HSE06 hybrid DFT predicts that the (110) face of Mn1 Se8 V4 (space group F-43m, no. 216) (terminated by Se (out of VSe) over half a layer of Se, V (out of VSe) and MnV2Se4, from the bulk band edges) has an electron affinity (EA) of 4.8 eV.
HSE06 hybrid DFT gives V_O in monoclinic gallium sesquioxide a trap level Et − Ev (2+/0) of 2.75 eV and a trap depth Ec − Et (2+/0) of 1.43 eV.
r2SCAN+rVV10 with HSE06 band edges gives Al_Mg in As4 Cd1 Mg1 Sn2 (space group I-4, no. 82) (remark: further charges may be stable) a trap level Et − Ev (+/0) of 0.83 eV and a trap depth Ec − Et (+/0) of 0.01 eV.
r2SCAN with HSE06 band edges predicts that Cu_Rb in Cu2 Rb1 S4 V1 (space group Ama2, no. 40) (Δμ at the growth limit of lowest defect ΔHf) has a formation energy E_f of the defect with charge 0 for a Fermi level at the top of the valence band of 1.20 eV and a formation energy E_f of the defect with charge -1 for a Fermi level at the top of the valence band of 3.38 eV.
r2SCAN with HSE06 band edges gives V_Ta in double perovskite Sr2NdTaO6 a number of unpaired electrons (q = +3) of 2, a number of unpaired electrons (q = +2) of 1, a number of unpaired electrons (q = +1) of 0.00, a number of unpaired electrons (q = 0) of 1, a number of unpaired electrons (q = -1) of 0.00 and a number of unpaired electrons (q = -3) of 0.00.
r2SCAN+rVV10 with HSE06 band edges predicts that interstitial Li in h-BN (space group P63/mmc) (remark: further charges may be stable; The perfect crystal gains by a distortion that a defect or a carrier set off in another calculation, so it is probably unstable at 0 K, and these numbers are for the undistorted form) has a number of unpaired electrons (q = +1) of 0.00 and a number of unpaired electrons (q = 0) of 1.
r2SCAN meta-GGA gives the (100) face of arsenic anhydride (As2O5) (space group P4_12_12, no. 92) (terminated by O over O and As, from the bulk band edges) an electron affinity (EA) of 7.4 eV.
r2SCAN meta-GGA predicts that the (01-12) face of Ir1 O6 Sr4 (space group R-3c, no. 167) (terminated by half a layer of Sr over O) (remark: The ionisation energy lies outside the usual range, so it may be wrong) has an atom-projected moment m of the Ir atoms closest to the surface of 0.46 μ_B.
HSE06 hybrid DFT gives the C_Al-Ge_Al associate in sapphire (aluminum(III) oxide) (remark: C_Al–Ge_Al(-4) can rearrange into a lower defect; C_Al–Ge_Al(-4) has rearranged away from the named sites; the host may rearrange around C_Al–Ge_Al(-4); C_Al–Ge_Al(-4) may not be converged; C_Al–Ge_Al(-6) has rearranged away from the named sites; some electrons of C_Al–Ge_Al(-6) may be the host's own; C_Al–Ge_Al(-6) may not be converged) a trap level Et − Ev (4-/6-) of 7.54 eV and a trap depth Ec − Et (4-/6-) of 0.56 eV.
r2SCAN+rVV10 gives neutral V_Sc in Ge1 Sc4 Te4 (space group C2/m, no. 12) (Sc-rich chemical potentials, position 4i, (x, y, z) = (0.41, 0, 0.09)) an E_form of 4.7 eV.
r2SCAN meta-GGA predicts that the Au–Sn antisite pair in η-AuSn4 (space group Ccce, no. 68) (charge: 0) has an antisite pair formation energy (nearby sites) of 0.82 eV.
r2SCAN meta-GGA predicts that a randomly mixed alloy of CuGa0.875B0.125S2 (space group I-42d, no. 122) has an E_f of -0.7 eV per atom.